Computed values

According to r2SCAN+D3(BJ), the tantalum tungsten sulfide TaWS$_{4}$ (space group P$\bar{6}$m2, No. 187) has a DOS near E$_{F}$ (about ±0.2 eV) of 0.387 states/eV per atom. According to DFT-PBEsol, L12 PtNi$_{3}$ (space group Pm$\bar{3}$m, No. 221) (at 4 GPa) has a DOS near E$_{F}$ (about ±0.2 eV) of 1.607 states/eV per atom, a spin polarisation near the Fermi level of -67.31 % and a maximum atom-resolved spin moment of 0.705 μB. According to DFT (LDA), Ca2SnPBr3 (space group P4/mmm) (+1.5% uniaxial strain along [100], other dimensions held) has a DOS near E$_{F}$ (about ±0.2 eV) of 0.131 states/eV per atom. According to DFT-r2SCAN, the manganese cobalt lead silicide MnCo$_{3}$PbSi$_{3}$ (space group R3, No. 146) has a DOS near E$_{F}$ (about ±0.2 eV) of 0.555 states/eV per atom, a spin polarisation near the Fermi level of -53.25 % and a maximum atom-resolved spin moment of 2.400 μB. At the DFT (LDA) level, rock-salt LaTe (space group Fm-3m) shows a DOS near E$_{F}$ (about ±0.2 eV) of 0.649 states/eV per atom, an average Fermi velocity of 6.867 10⁵ m/s, a Voigt–Reuss–Hill shear modulus of 24.36 GPa, a modulus of elasticity (Hill average) of 65.21 GPa, an elastic stiffness coefficient c$_{11}$ of 174.4 GPa and an elastic stiffness coefficient c$_{12}$ of 13.61 GPa. At the PBE+D3(BJ) level, MoVS2Se2 (space group P3m1) (+3% biaxial strain in the (0001) plane, other dimensions held) (remark: doubtful: the average over energy may be far from the value at the Fermi level itself, and can even change the other way) shows a DOS near E$_{F}$ (about ±0.2 eV) of 0.291 states/eV per atom and a spin polarisation near the Fermi level of -53.61 %. At the DFT (LDA) level, the hafnium zirconium nickel silicide HfZrNi$_{2}$Si$_{4}$ (space group Pm, No. 6) (+1.5% equibiaxial strain in (001)) shows a DOS near E$_{F}$ (about ±0.2 eV) of 0.303 states/eV per atom, an E$_{strain}$ of 4.749 meV/atom and a ⟨σ$_{∥}$⟩ (tension positive) of 3.591 GPa. According to PW91, CsCl-type RuGa has a DOS near E$_{F}$ (about ±0.2 eV) of 0.923 states/eV per atom, an average Fermi velocity of 4.695 10⁵ m/s, a direction-averaged ω$_{p}$ of 7.317 eV and a bulk resistivity × MFP, directional mean of 5.819 10⁻¹⁶ Ω m².